Within r2SCAN, CuTa2O6 (Imm2) is found to have an energy separation to the next valence band of the same spin of 0.00 eV.
Within r2SCAN, B2Fe5MnNb2 (P4/mbm) is found to have a density of states at the Fermi level of 0.68 per eV per atom.
Ba2Sr7Ca3 (P2/m) was studied in r2SCAN, where its enthalpy of formation equals 0.04 eV atom⁻¹.
MgNa2S4Zr (P2/m) was studied in r2SCAN, where its splitting of the top two valence bands equals 0.00 eV.
Within r2SCAN+rVV10, Cl6InLiTl2 (Fm-3m) is found to have a bulk modulus B0 of 32 GPa.
Within r2SCAN+rVV10, InBr (I41/amd) is found to have a number of 5s electrons per indium atom in filled states of 1.8, an occupied In 5s band centre relative to the VBM of -3.45 eV, a number of 5p electrons per indium atom in filled states of 1.0, a number of 4p electrons per bromine atom in filled states of 5.3 and an occupied Br 4p band centre relative to the VBM of -3.41 eV.
Within r2SCAN, MoNb4W5 (P4/mmm) is found to have a bulk modulus B0 of 255 GPa.
Er-124 (Ba2Cu4ErO8) was studied in r2SCAN, where its Ba 5d projected DOS at the Fermi level (states/eV per Ba atom) equals 0.012, its Er 5d projected DOS at the Fermi level (states/eV per Er atom) equals 0.005, its Cu 3d projected DOS at the Fermi level (states/eV per Cu atom) equals 0.25 and its O 2p projected DOS at the Fermi level (states/eV per O atom) equals 0.13.